Calculations on a Ge dangling bond (backed by two Ge and one O) with P in place of the Ge (charge 0; 0.3 Å into the Ge from the interface; nearest its centre are P at 0.0 Å, O at 1.7 Å and Ge at 2.4 Å) in a stack of HfO2 on Ge(001) with PBEsol on HSE06 geometries (remark: atoms' shifts narrowly missed their lab check; one small model of the interface; includes a wider rearrangement of the stack) yield a defect-induced initial-state O 1s CLS of a single atom at 1.7 Å from the centre of the defect of 0.60 eV, a defect-induced initial-state Ge 2p binding-energy shift averaged over 2 atoms 2.4 Å from the defect center of 0.01 eV, a defect-induced initial-state O 1s CLS of a single atom at 3.3 Å from the centre of the defect of -0.09 eV, a defect-induced initial-state Ge 2p CLS of a single atom at 3.4 Å from the centre of the defect of 0.17 eV, a defect-induced initial-state O 1s CLS of a single atom at 3.5 Å from the centre of the defect of -0.10 eV and a defect-induced initial-state Hf 4f CLS of a single atom at 3.6 Å from the centre of the defect of 0.19 eV.